Simulation summary

Task: estimate the HSE06 hybrid DFT result for an O vacancy near the interface of amorphous SiO2 on β-Ga2O3(-201) (6.1 Å into the β-Ga2O3 from interface 1, at a site bonded to 4 Ga) (remark: one site in one model; not converged with the cell's size; this method missed its lab check; includes rebonding).
Answer: total mass-weighted displacement, +2/0 12.3 amu^½ Å

Task: estimate the HSE06 hybrid DFT result for Al on B's site in h-BN (P63/mmc) (net spin 0 μB at charge 0 and 1 μB at charge -1) (remark: one charge is never the lowest (negative U)).
Answer: offset ΔQ of the potential energy curve minima for charge states 0 and -1 5.55 amu^½ Å and largest atomic displacement between the 0 and -1 charge states 0.62 Å

Task: estimate the HSE06 hybrid DFT result for the Al_{C}-Hᵢ associate in C (Fd3̄m, #227) (μ_tot(q = 0) = 0 μB, μ_tot(q = -1) = 1 μB) (remark: the pair isn't bound at some charges).
Answer: offset ΔQ of the potential energy curve minima for charge states 0 and -1 2.70 amu^½ Å and largest atomic displacement between the 0 and -1 charge states 1.09 Å

Task: estimate the r2SCAN meta-GGA result for the O_{N}-V_{Ga} associate in wurtzite GaN (P6₃mc, #186) (μ_tot(q = +1) = 1 μB, μ_tot(q = 0) = 2 μB) (remark: the spin is unsure; may be a broken-symmetry spin state).
Answer: offset ΔQ of the potential energy curve minima for charge states +1 and 0 1.34 amu^½ Å and largest atomic displacement between the +1 and 0 charge states 0.09 Å

Task: estimate the r2SCAN meta-GGA result for a P_{Se} center in zinc-blende ZnSe (F4̄3m, #216) (μ_tot(q = +1) = 0 μB, μ_tot(q = 0) = 1 μB) (remark: one charge would lose its carrier to a band).
Answer: offset ΔQ of the potential energy curve minima for charge states +1 and 0 13.49 amu^½ Å and largest atomic displacement between the +1 and 0 charge states 0.86 Å

Task: estimate the HSE06 hybrid DFT result for substitutional silicon (Si_Hf) near the interface in an amorphous HfO₂-on-In₃GaZn₂O₈ stack, both layers amorphous (8-coordinated site (all O) in amorphous HfO₂, 2.5 Å away from interface 1) (remark: one site in one model; involves a charge at which the stack's own anions bond to each other; not converged with the cell's size; this method missed its lab check; includes rebonding).
Answer: total mass-weighted displacement, +2/0 17.9 amu^½ Å

Task: estimate the HSE06 hybrid DFT result for Bi on Si's site next to Te on Si's site in diamond cubic Si (Fd-3m) (net spin 0 μB at charge +3 and 1 μB at charge +2) (remark: one charge is never the lowest (negative U); the pair isn't bound at some charges).
Answer: offset ΔQ of the potential energy curve minima for charge states +3 and +2 3.67 amu^½ Å and largest atomic displacement between the +3 and +2 charge states 0.26 Å

Q: What does HSE06 hybrid DFT give for interstitial O near the interface of amorphous Al2O3 on amorphous In3GaZn2O8 (1.3 Å into the amorphous Al2O3 from interface 1, bonded to 2 O at charge +2, bonded to 3 Al at charge -2) (remark: one site in one model; one charge is only metastable; the glass itself may hold the carrier; includes a wider rearrangement of the stack; not converged with the cell's size; its depth differs with its charge; this method missed its lab check; includes rebonding)?
A: The total mass-weighted displacement, +2/+1 is 10.4 amu^½ Å.

Task: estimate the r2SCAN meta-GGA result for a V_{Te} center in ZnTe (F4̄3m, #216) (μ_tot(q = +2) = 0 μB, μ_tot(q = +1) = 1 μB) (remark: one charge is never the lowest (negative U)).
Answer: offset ΔQ of the potential energy curve minima for charge states +2 and +1 8.93 amu^½ Å and largest atomic displacement between the +2 and +1 charge states 0.98 Å

Q: What does HSE06 hybrid DFT give for Sr on La's site in rhombohedral LaAlO3 (R-3c) (net spin 2 μB at charge +1 and 1 μB at charge 0)?
A: The offset ΔQ of the potential energy curve minima for charge states +1 and 0 is 2.59 amu^½ Å and the largest atomic displacement between the +1 and 0 charge states is 0.11 Å.

Task: estimate the r2SCAN meta-GGA result for a Re_{W} center in 2H-WSe₂ (μ_tot(q = +1) = 0 μB, μ_tot(q = 0) = 1 μB).
Answer: offset ΔQ of the potential energy curve minima for charge states +1 and 0 2.89 amu^½ Å and largest atomic displacement between the +1 and 0 charge states 0.15 Å

Q: What does DD-r²SCAN give for the Ba_{Hf}-Hᵢ associate in monoclinic HfO₂ (μ_tot(q = +1) = 0 μB, μ_tot(q = 0) = 1 μB) (remark: one charge is never the lowest (negative U))?
A: The offset ΔQ of the potential energy curve minima for charge states +1 and 0 is 4.62 amu^½ Å and the largest atomic displacement between the +1 and 0 charge states is 0.44 Å.